Calculated properties

DFT-PBEsol predicts that Nb4CN3 (space group Cm) (remark: doubtful: it includes the strain energy of another functional's geometry) has an energy relative to the Cmm2 order of -1.001 meV/atom.

DFT-PBEsol gives ScBN₂ (space group P3m1) a lowest optical phonon at the zone centre (negative if imaginary) of 162.7 cm⁻¹ and a mean electronic relative permittivity of 7.803.

PBE+rVV10L predicts that Bi₄As (space group I4/mmm) has a volume of 28.6 Å³ per atom.

hybrid DFT (HSE06) predicts that CdSe (cadmium(II) selenide) (space group P6₃/mmc) has a calculated smallest direct gap of 1.335 eV. Experiment gives CdSe (P63mc) a band gap of 1.8 eV (0 K).

PBE+D3(BJ) gives AgBiSbI (space group R3m) (remark: doubtful) an elastic constant C44 of 8.22 GPa and a Poisson's ratio (Hill average) of 0.361.

PW91 predicts that Sr₂RuNbO₆ (space group P4/mmm) (remark: doubtful: it includes the strain energy of another functional's geometry) has an energy of formation of -2.53 eV per atom.

DFT (LDA) predicts that GdCu (space group Pm3̄m) has a net moment of 3.54 μB per atom.

vdW-DF-cx predicts that BaSrFeBiO6 (space group F-43m) (remark: not the ground state) has a largest spin moment on one atom of 2.443 μB.